crystal, space group, system, functional, remark, isotropic hyperfine constant a(²⁹Si) [MHz], ²⁹Si anisotropic hyperfine parameter b (with A∥ = a + 2b) [MHz]
diamond cubic Si, Fd-3m, "C on Si's site next to Sb on Si's site, charge 0, spin 1/2, about C3v symmetry, nucleus: Si with 3 Si at 2.34 Å and 1 Sb at 2.57 Å, 4.32 Å from the atom with the most spin, mean of 3 alike", PBEsol on HSE06 geometries, the isotropic part lacks core polarization, -5.71, -3.67
4H-silicon carbide, -, "defect pair of a Si-site vacancy and substitutional F on the C site, 4H polytype, charge +2, spin 3/2, on the hexagonal site of Si and the quasi-cubic site of C, about Cs symmetry, nucleus: Si with 4 C at 1.84 to 1.89 Å, 1.84 Å from the atom with the most spin, mean of 4 alike", PBEsol on HSE06 geometries, a state with opposed spins is lower; not HSE06's ground state; the isotropic part lacks core polarization, 8.34, 0.13
alpha-quartz silica, P3221, "defect pair of substitutional Ge on the Si site and substitutional C on the Si site, charge -1, spin 1/2, about C1 symmetry, nucleus: Si with 4 O at 1.58 to 1.63 Å, 3.25 Å from the atom with the most spin", hybrid DFT (HSE06), this charge is never the stable one; the isotropic part lacks core polarization, -28.9, -1.44
β-silicon nitride, -, "substitutional As on the N site, charge +1, spin 1/2, on the N site with 3 Si at a mean 1.73 Å, about C3h symmetry, nucleus: Si with 4 N at 1.72 to 1.74 Å, 4.39 Å from the atom with the most spin, mean of 6 alike", PBEsol on HSE06 geometries, this charge is never the stable one; the isotropic part lacks core polarization, -1.49, -0.28